Computed values

Task: estimate the transition-state theory on optB88-vdW//r²SCAN+rVV10 result for MoOCl4 adsorbed on α-cristobalite SiO2(101) with 4.9 single silanols per nm² (1.63 nm² cell) (remark: not checked against measurements).
Answer: Arrhenius desorption activation energy of the intact molecule at 250 °C 0.88 eV, 150 °C rate constant for desorption as the intact molecule, as log10(k/s⁻¹) 6.9, 250 °C rate constant for desorption as the intact molecule, as log10(k/s⁻¹) 8.9, 350 °C rate constant for desorption as the intact molecule, as log10(k/s⁻¹) 10.3 and 450 °C rate constant for desorption as the intact molecule, as log10(k/s⁻¹) 11.2

Q: What does transition-state theory on HSE06-D3(BJ)//r²SCAN+rVV10 give for the reaction Mo(cht)(CO)2* + H2 → Mo(cht)(CO)2(H2) (which leaves the surface) on Mo(cht)(CO)₂* on a-Si₃N₄ (4.3 NH₂ and 4.3 NH per nm²), formed via Mo(cht)(CO)₃ → Mo(cht)(CO)₂* + CO (A = 1.16 nm², P = 10 Pa) (remark: not checked against measurements; its edge-sharing tetrahedra may be unusually reactive; one patch of a glass that a learned potential made; the slab has a lower form)?
A: The kB T² d ln k_des/dT for the gaseous product at 250 °C is 0.64 eV and the log10 of the rate coefficient for desorption of the gaseous product in s⁻¹ at 250 °C is 11.4.